First-principles data

r2SCAN meta-GGA predicts that SrRh5Sb3 [Cmcm] has an average Bader volume of Sr of 20.3 Å³, an average Bader volume of Rh of 19.1 Å³ and an average Bader volume of Sb of 21.6 Å³.

r2SCAN meta-GGA gives rhombohedral CaPt$_{6}$Ga$_{12}$ [R$\bar{3}$m, No. 166] an average Bader volume of Ca of 15.7 Å³, an average Bader volume of Pt of 22.2 Å³ and an average Bader volume of Ga of 14.6 Å³.

r2SCAN meta-GGA gives Ti5Nb5Ge6 [Amm2] an average Bader volume of Ti of 10.8 Å³, an average Bader volume of Nb of 17.1 Å³ and an average Bader volume of Ge of 20.1 Å³.

r2SCAN meta-GGA gives tetragonal Co$_{3}$IrGa$_{4}$ [I4/mmm, No. 139] an average Bader volume of Co of 11.9 Å³, an average Bader volume of Ir of 18.8 Å³ and an average Bader volume of Ga of 11.1 Å³.

r2SCAN meta-GGA gives monoclinic BiMnS$_{2}$Br [C2/m, No. 12] an average Bader volume of Bi of 23.0 Å³, an average Bader volume of Mn of 12.0 Å³, an average Bader volume of S of 25.9 Å³ and an average Bader volume of Br of 31.9 Å³.

r2SCAN+rVV10 gives monoclinic In$_{5}$AtBr$_{4}$ [C2/m, No. 12] an average Bader volume of In of 29.0 Å³, an average Bader volume of At of 50.0 Å³ and an average Bader volume of Br of 35.7 Å³.

r2SCAN meta-GGA predicts that hexagonal YbRe$_{2}$ [P6$_{3}$/mmc, No. 194] has an average Bader volume of Yb of 14.1 Å³ and an average Bader volume of Re of 20.0 Å³.

r2SCAN+rVV10 gives CsRbMgI4 [P21/m] an average Bader volume of Cs of 41.9 Å³, an average Bader volume of Rb of 30.7 Å³, an average Bader volume of Mg of 6.9 Å³ and an average Bader volume of I of 59.2 Å³.

r2SCAN meta-GGA predicts that L12 Ni$_{3}$Ge has an average Bader volume of Ni of 10.6 Å³ and an average Bader volume of Ge of 12.3 Å³.

r2SCAN meta-GGA predicts that monoclinic Sc$_{3}$Ga$_{2}$Al$_{4}$ [C2/m, No. 12] has an average Bader volume of Sc of 12.2 Å³, an average Bader volume of Ga of 26.8 Å³ and an average Bader volume of Al of 17.8 Å³.

r2SCAN+rVV10 gives triclinic NaHg$_{2}$I$_{5}$ [P1, No. 1] an average Bader volume of Na of 10.3 Å³, an average Bader volume of Hg of 28.4 Å³ and an average Bader volume of I of 49.8 Å³.

r2SCAN meta-GGA predicts that rhombohedral Y$_{3}$Pd$_{7}$Au$_{2}$ [R$\bar{3}$m, No. 166] has an average Bader volume of Y of 15.9 Å³, an average Bader volume of Pd of 19.2 Å³ and an average Bader volume of Au of 20.8 Å³.

r2SCAN meta-GGA predicts that α-ThSi$_{2}$ has an average Bader volume of Th of 22.5 Å³ and an average Bader volume of Si of 19.5 Å³.

r2SCAN+rVV10 predicts that hexagonal PdSn$_{6}$Bi$_{2}$ [P$\bar{6}$2m, No. 189] has an average Bader volume of Pd of 20.1 Å³, an average Bader volume of Sn of 26.8 Å³ and an average Bader volume of Bi of 31.2 Å³.

r2SCAN meta-GGA predicts that tetragonal HfNb$_{4}$Sb$_{4}$ [I4/m, No. 87] has an average Bader volume of Hf of 16.1 Å³, an average Bader volume of Nb of 17.4 Å³ and an average Bader volume of Sb of 27.7 Å³.

r2SCAN+rVV10 gives tetragonal ordered SrTe$_{0.5}$Se$_{0.5}$ [P4/mmm, No. 123] an average Bader volume of Sr of 20.2 Å³, an average Bader volume of Te of 50.0 Å³ and an average Bader volume of Se of 45.0 Å³.

r2SCAN meta-GGA gives Ni8In2Sb [C2/m] an average Bader volume of Ni of 11.9 Å³, an average Bader volume of In of 15.1 Å³ and an average Bader volume of Sb of 16.6 Å³.

r2SCAN meta-GGA gives triclinic Li$_{5}$Cr$_{2}$N$_{5}$ [P$\bar{1}$, No. 2] an average Bader volume of Li of 3.1 Å³, an average Bader volume of Cr of 8.4 Å³ and an average Bader volume of N of 17.0 Å³.

r2SCAN meta-GGA gives orthorhombic ScHf$_{5}$Co$_{6}$ [Immm, No. 71] an average Bader volume of Sc of 10.5 Å³, an average Bader volume of Hf of 14.2 Å³ and an average Bader volume of Co of 18.1 Å³.

r2SCAN meta-GGA gives monoclinic La$_{3}$Rh$_{2}$Au$_{4}$ [C2/m, No. 12] an average Bader volume of La of 21.6 Å³, an average Bader volume of Rh of 21.9 Å³ and an average Bader volume of Au of 25.2 Å³.

r2SCAN+rVV10 predicts that triclinic C$_{16}$H$_{13}$NO$_{4}$ [P$\bar{1}$, No. 2] has an average Bader volume of C of 10.1 Å³, an average Bader volume of H of 6.1 Å³, an average Bader volume of O of 15.4 Å³ and an average Bader volume of N of 7.1 Å³.

r2SCAN meta-GGA predicts that AuGaS2 [Fdd2] has an average Bader volume of Au of 25.9 Å³, an average Bader volume of Ga of 12.5 Å³ and an average Bader volume of S of 24.9 Å³.

r2SCAN+rVV10 predicts that triclinic C$_{26}$H$_{24}$CoF$_{2}$N$_{8}$O$_{10}$ [P$\bar{1}$, No. 2] has an average Bader volume of Co of 9.3 Å³, an average Bader volume of C of 8.4 Å³, an average Bader volume of O of 16.8 Å³, an average Bader volume of N of 12.8 Å³, an average Bader volume of H of 4.6 Å³ and an average Bader volume of F of 16.5 Å³.

r2SCAN meta-GGA predicts that triclinic K$_{2}$PbP$_{2}$O$_{7}$ [P$\bar{1}$, No. 2] has an average Bader volume of K of 18.9 Å³, an average Bader volume of Pb of 22.4 Å³, an average Bader volume of P of 2.9 Å³ and an average Bader volume of O of 16.2 Å³.

r2SCAN meta-GGA predicts that tetragonal Co$_{6}$AlGe [P4/mmm, No. 123] has an average Bader volume of Co of 12.2 Å³, an average Bader volume of Al of 5.7 Å³ and an average Bader volume of Ge of 13.4 Å³.

r2SCAN meta-GGA predicts that orthorhombic Mn$_{2}$Pd$_{3}$Pt$_{7}$ [Fmmm, No. 69] has an average Bader volume of Mn of 10.0 Å³, an average Bader volume of Pd of 14.4 Å³ and an average Bader volume of Pt of 16.8 Å³.

r2SCAN meta-GGA predicts that monoclinic Y$_{2}$Pd$_{3}$Ag$_{4}$ [C2/m, No. 12] has an average Bader volume of Y of 14.2 Å³, an average Bader volume of Pd of 20.4 Å³ and an average Bader volume of Ag of 19.2 Å³.

r2SCAN meta-GGA gives orthorhombic Sr$_{7}$Al$_{3}$N$_{2}$ [Cmmm, No. 65] an average Bader volume of Sr of 22.0 Å³, an average Bader volume of Al of 51.2 Å³ and an average Bader volume of N of 21.5 Å³.

r2SCAN meta-GGA predicts that TiCuGe2 [P4/nmm] has an average Bader volume of Ti of 10.6 Å³, an average Bader volume of Cu of 12.6 Å³ and an average Bader volume of Ge of 18.1 Å³.

r2SCAN meta-GGA predicts that orthorhombic YAg$_{7}$Zn$_{5}$ [Imm2, No. 44] has an average Bader volume of Y of 16.4 Å³, an average Bader volume of Ag of 19.0 Å³ and an average Bader volume of Zn of 14.1 Å³.

r2SCAN meta-GGA gives CsTlRhF6 [P312] an average Bader volume of Cs of 38.5 Å³, an average Bader volume of Tl of 29.1 Å³, an average Bader volume of Rh of 10.9 Å³ and an average Bader volume of F of 16.5 Å³.

r2SCAN meta-GGA predicts that orthorhombic Sr$_{2}$Ag [Pnma, No. 62] has an average Bader volume of Sr of 29.1 Å³ and an average Bader volume of Ag of 57.0 Å³.